Computed values

MACE-MPA-0 (machine-learned potential) gives HfCoNiSi2 in I-4m2 a C$_{44}$ of 97.72 GPa.

GGA-PBEsol predicts that SnGe$_2$SSe$_2$ in P3m1, trigonal has a C$_{44}$ of 41.09 GPa, a Poisson's ratio (Hill) of 0.234, a longitudinal sound speed in the polycrystalline material of 4.044 km/s, a shear sound speed (polycrystalline) of 2.384 km/s and a Θ$_D$ (elastic) of 278.9 K.

PET-OMat-S (machine-learned potential) gives HfMoN2 in P-6m2 a C$_{44}$ of 171.2 GPa, a Poisson's ratio (Hill) of 0.247, a longitudinal sound speed in the polycrystalline material of 6.856 km/s, a shear sound speed (polycrystalline) of 3.976 km/s and a Θ$_D$ (elastic) of 592.1 K.

PET-OMAD-S (machine-learned potential) gives SnSiC$_2$ in P3m1, trigonal a C$_{44}$ of 88.84 GPa.

GGA-PBEsol gives In$_2$GaAlSb$_4$ in P3m1, trigonal (remark: doubtful) a C$_{44}$ of 18.65 GPa, a Poisson's ratio (Hill) of 0.320, a Vickers hardness (empirical model) of 2.909 GPa, a longitudinal sound speed in the polycrystalline material of 3.695 km/s, a shear sound speed (polycrystalline) of 1.902 km/s and a Θ$_D$ (elastic) of 200.4 K.

SevenNet-l3i5 (machine-learned potential) gives BaSr$_5$GaBiO$_2$ in P4/mmm, tetragonal a C$_{44}$ of 14.93 GPa, a maximum phonon frequency at Γ (simulation cell) of 242.1 cm^-1, a Poisson's ratio (Hill) of 0.263, a longitudinal sound speed in the polycrystalline material of 3.147 km/s, a shear sound speed (polycrystalline) of 1.784 km/s and a Θ$_D$ (elastic) of 192.1 K.

MACE-MPA-0 (machine-learned potential) gives ferroelectric LiNbO$_3$ a C$_{44}$ of 32.90 GPa, a Poisson's ratio (Hill) of 0.302, a longitudinal sound speed in the polycrystalline material of 5.877 km/s, a shear sound speed (polycrystalline) of 3.131 km/s and a Θ$_D$ (elastic) of 465.8 K. When LiNbO3 (R3c) is measured, the C44 is 59.5 GPa (single crystal, constant electric field), the Poisson's ratio is 0.261 (trigonal, single crystal, 298 K, Hill average of single-crystal constants, adiabatic, ultrasonic pulse), the longitudinal speed of sound is 7300 m/s, or 7.3 km/s (single crystal, quasi-longitudinal wave, about 5 deg from Z axis in Y-Z plane), the transverse speed of sound is 3600 m/s (single crystal, quasi-shear wave, about 5 deg from Z axis in Y-Z plane) and the Debye temperature is 560 K (hexagonal, single crystal).

Stillinger-Weber (force field) gives Hg$_2$Zn$_3$S$_4$Se in R3m, rhombohedral a C$_{44}$ of 24.34 GPa.

PET-MAD-S 1.6 (machine-learned potential) gives MgY$_2$Sb$_2$ in P4/mbm, tetragonal a C$_{44}$ of 45.94 GPa and a maximum phonon frequency at Γ (simulation cell) of 189.4 cm^-1.

PET-OMat-S (machine-learned potential) gives FeNiAs4 in R-3m a C$_{44}$ of 39.42 GPa, a Poisson's ratio (Hill) of 0.379, a longitudinal sound speed in the polycrystalline material of 4.912 km/s, a shear sound speed (polycrystalline) of 2.167 km/s and a Θ$_D$ (elastic) of 288.0 K.

PET-OMAD-S (machine-learned potential) gives ZnSiAsBi in R3m, rhombohedral a C$_{44}$ of 15.47 GPa, a Poisson's ratio (Hill) of 0.299, a longitudinal sound speed in the polycrystalline material of 3.612 km/s, a shear sound speed (polycrystalline) of 1.934 km/s and a Θ$_D$ (elastic) of 218.2 K.

PET-OMAD-S+D3(BJ) (machine-learned potential) predicts that InGaSe$_2$ in P6$_3$mc, hexagonal has a C$_{44}$ of 8.68 GPa and a Poisson's ratio (Hill) of 0.297.

MACE-MPA-0 (machine-learned potential) predicts that LiInO$_2$ in R$\bar{3}$m, rhombohedral has a C$_{44}$ of 29.46 GPa, a Poisson's ratio (Hill) of 0.302, a longitudinal sound speed in the polycrystalline material of 5.171 km/s, a shear sound speed (polycrystalline) of 2.752 km/s and a Θ$_D$ (elastic) of 407.8 K.

GGA-PBEsol predicts that ferroelectric LiTaO$_3$ has a C$_{44}$ of 92.41 GPa, a Poisson's ratio (Hill) of 0.219, a longitudinal sound speed in the polycrystalline material of 5.750 km/s, a shear sound speed (polycrystalline) of 3.449 km/s and a Θ$_D$ (elastic) of 518.8 K. Measurements on it find a C44 of 96.8 GPa (single crystal, 298 K, constant field), a Poisson's ratio of 0.207 (trigonal, 298 K, Hill average of single-crystal elastic constants), a longitudinal speed of sound of 6.19 km/s (acoustic velocity for backward Brillouin scattering), a transverse speed of sound of 3.6 km/s and a Debye temperature of 452 K (diffraction, tantalum-rich crystal, X-ray Debye-Waller factor).

SevenNet-l3i5+D3(BJ) (machine-learned potential) predicts that HfZrGe$_2$O$_8$ in I$\bar{4}$m2, tetragonal has a C$_{44}$ of 80.94 GPa and a maximum phonon frequency at Γ (simulation cell) of 872.3 cm^-1.

SevenNet-0 (machine-learned potential) gives Cs3P2Br9 in P-3m1 a C$_{44}$ of 1.78 GPa, a maximum phonon frequency at Γ (simulation cell) of 321.9 cm^-1, a Poisson's ratio (Hill) of 0.291, a longitudinal sound speed in the polycrystalline material of 1.480 km/s, a shear sound speed (polycrystalline) of 0.804 km/s and a Θ$_D$ (elastic) of 79.43 K.

r²SCAN predicts that chalcopyrite BeGeAs$_2$ has a C$_{44}$ of 70.36 GPa, a Poisson's ratio (Hill) of 0.202, a longitudinal sound speed in the polycrystalline material of 5.666 km/s, a shear sound speed (polycrystalline) of 3.464 km/s and a Θ$_D$ (elastic) of 420.7 K.

MACE-MPA-0+D3(BJ) (machine-learned potential) gives In$_2$SeS in P6$_3$mc, hexagonal a C$_{44}$ of 14.52 GPa.

PET-MAD-S 1.6 (machine-learned potential) predicts that Ga$_5$AsSb$_4$ in I$\bar{4}$m2, tetragonal has a C$_{44}$ of 42.15 GPa, a Poisson's ratio (Hill) of 0.242, a Vickers hardness (empirical model) of 4.872 GPa, a longitudinal sound speed in the polycrystalline material of 4.163 km/s, a shear sound speed (polycrystalline) of 2.428 km/s and a Θ$_D$ (elastic) of 265.2 K.

PET-OMat-S (machine-learned potential) predicts that ZrV2H4 in I41/a has a C$_{44}$ of 62.33 GPa, a maximum phonon frequency at Γ (simulation cell) of 1419 cm^-1, a Poisson's ratio (Hill) of 0.328, a longitudinal sound speed in the polycrystalline material of 6.642 km/s, a shear sound speed (polycrystalline) of 3.360 km/s and a Θ$_D$ (elastic) of 552.1 K.

PET-MAD-S 1.6 (machine-learned potential) predicts that Rb$_4$HCl$_3$ in P4/mmm, tetragonal has a C$_{44}$ of 6.04 GPa.

MEAM (force field) gives Co$_2$Cu in I4/mmm, tetragonal a C$_{44}$ of 79.24 GPa, a Poisson's ratio (Hill) of 0.318, a longitudinal sound speed in the polycrystalline material of 5.643 km/s, a shear sound speed (polycrystalline) of 2.917 km/s and a Θ$_D$ (elastic) of 431.6 K.

GGA-PBEsol predicts that Li$_2$TaNbO$_6$ in R3, rhombohedral has a C$_{44}$ of 74.47 GPa, a Poisson's ratio (Hill) of 0.238, a longitudinal sound speed in the polycrystalline material of 6.070 km/s, a shear sound speed (polycrystalline) of 3.560 km/s and a Θ$_D$ (elastic) of 536.5 K.

PET-MAD-S 1.6 (machine-learned potential) predicts that GeSi$_3$C$_3$Sn in P3m1, trigonal has a C$_{44}$ of 84.73 GPa, a Poisson's ratio (Hill) of 0.243 and a Vickers hardness (empirical model) of 13.58 GPa.